We ran PBEsol (partly with r2SCAN force constants) + T-matrix and Boltzmann transport on B on Ga's site in beta-Ga2O3 (space group C2/m) (tetrahedral Ga site, neutral, B relaxed off the site, 1e20 defects/cm³, averaged over directions) (remark: the same calculation in r2SCAN missed its lab check) and found that its lattice thermal conductivity κL at 300 K in the mass-only approximation for defect scattering is 16.2 W m⁻¹ K⁻¹ and its lattice thermal conductivity at 300 K with defect scattering from force-constant changes only is 14.1 W m⁻¹ K⁻¹.

When an O atom occupying a P lattice site in GaP (charge state +1, free-carrier scattering neglected, defect concentration 1 × 10²⁰ cm⁻³) is calculated with PBEsol (partly with r2SCAN force constants) + T-matrix and Boltzmann transport (remark: the same calculation in r2SCAN missed its lab check on dopants that give free carriers; the defect's scattering is probably a little low; rough, as an atom is too loosely held to be harmonic), the lattice thermal conductivity κL at 300 K for a boundary mean free path of 20 nm is 6.49 W m⁻¹ K⁻¹, the lattice thermal conductivity κL at 300 K for a boundary mean free path of 100 nm is 13.4 W m⁻¹ K⁻¹ and the lattice thermal conductivity κL at 300 K for a boundary mean free path of 1000 nm is 20.8 W m⁻¹ K⁻¹.